Simulation summary

[transition-state theory on r2SCAN+rVV10] glassy GeO₂, reaction Ge-O + HBr → Ge-Br + H-O of one molecule with one Ge-O bond, at one 1.74 Å bond picked as typical, with the attacked Ge bonded to 4 O, and the leaving O to 2 Ge at an angle of 127° to the bond (remark: not checked against measurements; a learned potential made the glass; rough, as the saddle's unstable mode wasn't resolved; the attacked bond doesn't fully break; a higher saddle may lie on the way; no tunnelling or back reaction): decadic logarithm of the kinetic prefactor in s⁻¹ with the zero-point vibrational term at 25 °C = 9.2, common logarithm of the rate constant in s⁻¹ at T = 400 °C, given a molecule neighboring the bond = 1.9, log10 per-bond rate (s⁻¹, equilibrated with 1 bar of gas, 400 °C) = -0.9, decadic logarithm of the kinetic prefactor in s⁻¹ with the zero-point vibrational term at 400 °C = 10.0, common logarithm of the rate constant in s⁻¹ at T = 900 °C, given a molecule neighboring the bond = 5.6, log10 per-bond rate (s⁻¹, equilibrated with 1 bar of gas, 900 °C) = 1.6
[transition-state theory on r2SCAN+rVV10] a-SiOₓ (x = 1.5, Si₄₄O₆₆ model), reaction Si-O + HCl → Si-Cl + H-O of one molecule with one Si-O bond, at one 1.63 Å bond picked as typical, with the attacked Si bonded to 4 O, and the leaving O to 2 Si at an angle of 156° to the bond (remark: not checked against measurements; the glass is a bond-switching model; no tunnelling or back reaction): decadic logarithm of the kinetic prefactor in s⁻¹ with the zero-point vibrational term at 900 °C = 11.9
[transition-state theory on r2SCAN+rVV10] silicon-rich a-SiN:H ([H] = 13 at.%, cell composition Si₅₂N₅₆H₁₆), reaction Si-Si + H2 → Si-H + H-Si of one molecule with one Si-Si bond, at one 2.37 Å bond picked as typical, with the attacked Si bonded to 2 N and 2 Si, and the leaving Si to 1 H, 2 N and 1 Si at angles of 100°, 114° and 119° to the bond (remark: not checked against measurements; the glass is a bond-switching model; other bonds change too; the highest of 2 saddles; a higher saddle may lie on the way; no tunnelling or back reaction): decadic logarithm of the kinetic prefactor in s⁻¹ with the zero-point vibrational term at 900 °C = 10.9
[transition-state theory on r2SCAN+rVV10] borophosphosilicate glass with three B and two P to 14 Si (modelled as Si28B6P4O75), reaction Si-O + HCl → Si-Cl + H-O of one molecule with one Si-O bond, at one 1.6 Å bond picked as typical, with the attacked Si bonded to 4 O, and the leaving O to 2 Si at an angle of 138° to the bond (remark: not checked against measurements; the glass is a bond-switching model; rough, as the saddle's unstable mode wasn't resolved; the attacked bond doesn't fully break; no tunnelling or back reaction): decadic logarithm of the kinetic prefactor in s⁻¹ with the zero-point vibrational term at 900 °C = 11.9
[transition-state theory on r2SCAN+rVV10] glassy GeSe₂, reaction Ge-Se + HF → Ge-F + H-Se of one molecule with one Ge-Se bond, at one 2.44 Å bond picked for a low transition state, with the attacked Ge bonded to 2 Se, and the leaving Se to 2 Ge at an angle of 94° to the bond (remark: not checked against measurements; a learned potential made the glass; the attacked bond doesn't fully break; no tunnelling or back reaction): decadic logarithm of the kinetic prefactor in s⁻¹ with the zero-point vibrational term at 900 °C = 12.5
[transition-state theory on r2SCAN+rVV10] glassy GeS₂, reaction Ge-S + H2S → Ge-SH + H-S of one molecule with one Ge-S bond, at one 2.15 Å bond picked for a low transition state, with the attacked Ge bonded to 3 S, and the leaving S to 2 Ge at an angle of 105° to the bond (remark: not checked against measurements; a learned potential made the glass; the attacked bond doesn't fully break; no tunnelling or back reaction): decadic logarithm of the kinetic prefactor in s⁻¹ with the zero-point vibrational term at 25 °C = 14.1, common logarithm of the rate constant in s⁻¹ at T = 400 °C, given a molecule neighboring the bond = 7.3, log10 per-bond rate (s⁻¹, equilibrated with 1 bar of gas, 400 °C) = 6.7, decadic logarithm of the kinetic prefactor in s⁻¹ with the zero-point vibrational term at 400 °C = 13.4, common logarithm of the rate constant in s⁻¹ at T = 900 °C, given a molecule neighboring the bond = 9.7, log10 per-bond rate (s⁻¹, equilibrated with 1 bar of gas, 900 °C) = 6.1
[transition-state theory on r2SCAN+rVV10] amorphous phosphosilicate with a 1:8 phosphorus-to-silicon atom ratio (represented by Si₃₂P₄O₇₄), reaction P=O + H2 → P(H)-OH of one molecule with one P=O bond, at one 1.45 Å bond picked for a low transition state, with the attacked P bonded to 4 O, and the double bond's O to 1 P (remark: not checked against measurements; the glass is a bond-switching model; other bonds change too; the highest of 2 saddles; a higher saddle may lie on the way; no tunnelling or back reaction): decadic logarithm of the kinetic prefactor in s⁻¹ with the zero-point vibrational term at 25 °C = 11.3, common logarithm of the rate constant in s⁻¹ at T = 400 °C, given a molecule neighboring the bond = 0.1, log10 per-bond rate (s⁻¹, equilibrated with 1 bar of gas, 400 °C) = -7.2, decadic logarithm of the kinetic prefactor in s⁻¹ with the zero-point vibrational term at 400 °C = 11.4, common logarithm of the rate constant in s⁻¹ at T = 900 °C, given a molecule neighboring the bond = 4.8, log10 per-bond rate (s⁻¹, equilibrated with 1 bar of gas, 900 °C) = -1.6
[transition-state theory on r2SCAN+rVV10] glassy Zn₂SiO₄, reaction Zn-O + HF → Zn-F + H-O of one molecule with one Zn-O bond, at one 2.05 Å bond picked as typical, with the attacked Zn bonded to 4 O, and the leaving O to 1 Si and 2 Zn at angles of 104° and 116° to the bond (remark: not checked against measurements; a learned potential made the glass; other bonds change too; rough, as the saddle's unstable mode wasn't resolved; no tunnelling or back reaction): decadic logarithm of the kinetic prefactor in s⁻¹ with the zero-point vibrational term at 25 °C = 12.7, decadic logarithm of the kinetic prefactor in s⁻¹ with the zero-point vibrational term at 400 °C = 12.7, decadic logarithm of the kinetic prefactor in s⁻¹ with the zero-point vibrational term at 900 °C = 12.7